Computed values

ZrPdS₄ in P2/m (biaxially strained by +2.4% in the (100) plane) was studied in vdW-DF, where its frequency of the lowest Γ-point optical mode (negative values denote imaginary frequencies) equals -60.66 1/cm.

A two-dimensional crystal of TiGePTe₂ (biaxial strain ε_∥ = +2%) was studied in DFT (r2SCAN), where its average DOS within approximately ±0.2 eV of the Fermi level equals 0.366 states/eV per atom.

Within DFT (PBEsol), a two-dimensional crystal of CrMoO₆ (biaxial strain ε_∥ = -0.5%) is found to have a reciprocal of the direction-averaged inverse hole effective mass of 1.126 m₀, a strain energy per atom of 0.511 meV per atom and a mean in-plane 2D stress (positive = tensile) of -0.486 N/m.

GeSi3O8 in C2 (-2% biaxial strain in the (001) plane) was studied in SevenNet-l3i5 (machine-learned potential), where its volume equals 14.8 Å³/atom.

MgZnSi2O6 in R3 was studied in MACE-MPA-0+D3(BJ) (machine-learned potential), where its E_f equals -2.68 eV atom⁻¹.

Within DFT (r2SCAN), C14 TiMn₂ (biaxially strained by -0.75% in the (0001) plane) is found to have a lattice parameter a of 4.664 angstrom, a unit-cell parameter c of 7.823 angstrom, a mass density of 7.110 g cm⁻³, an average nearest-neighbor distance ⟨d_NN⟩ of 2.441 angstrom, a shortest Ti–X distance (X in the first shell) of 2.737 angstrom and a first-shell Ti bond distance (max.) of 2.926 angstrom. In the lab, unstrained TiMn2 (MgZn2 type, P63/mmc) shows a = 4.831, c = 7.939 Å (X-ray diffraction).

In₆PSb₅ in P4̄m2 was studied in PET-OMat-S (machine-learned potential), where its G_VRH equals 19.21 GPa, its VRH-averaged elastic modulus E equals 49.80 GPa, its c11 equals 70.14 GPa, its c12 equals 20.09 GPa, its c13 equals 31.50 GPa and its c33 equals 59.39 GPa.

Within PET-OMat-S (machine-learned potential), Li₂WO₃ in C2/c (remark: doubtful: it relaxed to a cell whose proportions differ from the given one's by over 8%) is found to have a G_VRH of 55.77 GPa, a VRH-averaged elastic modulus E of 140.9 GPa, a Poisson's ratio (Voigt–Reuss–Hill average) of 0.263, an isotropic aggregate V_P of 5.051 km s⁻¹, a polycrystalline shear wave velocity of 2.865 km s⁻¹ and an elastic Debye temperature θ_D of 440.1 K.

SnPb₃O₄ in I4mm (biaxially strained by +1.2% in the (001) plane) was studied in hybrid DFT (HSE06), where its calculated VBM–CBM gap equals 1.50 eV.

Within DFT (PBE), type-VIII clathrate elemental silicon (+1.2% [001] uniaxial strain) is found to have a mass density of 2.068 g cm⁻³, an average nearest-neighbor distance ⟨d_NN⟩ of 2.362 angstrom, a shortest Si–X distance (X in the first shell) of 2.354 angstrom, a first-shell Si bond distance (max.) of 2.421 angstrom and an avg. transverse strain ε_T of -0.281 %. Experiment gives unstrained Si (Fd-3m) a density of 2.33 g/cm³ (bulk).

A two-dimensional crystal of Bi₂Te₂Se (biaxial strain ε_∥ = +0.75%) was studied in DFT (PBEsol), where its reciprocal of the direction-averaged inverse hole effective mass equals 0.534 m₀.

Within PBEsol+D3(BJ), InGaAl₂N₄ in Ama2 (remark: doubtful: it includes the strain energy of another functional's geometry) is found to have an E_f of -1.06 eV atom⁻¹.